Computed values

compound	space group	theory	remark	BaLaZn<sub>4</sub>–BaLaIn<sub>4</sub> mixing energy (P6/mmm endmembers as reference) [meV/atom]
BaLaZn2In2	P-3m1	DFT-r2SCAN	doubtful: the cell and its end members may not have kept one structure	-75.5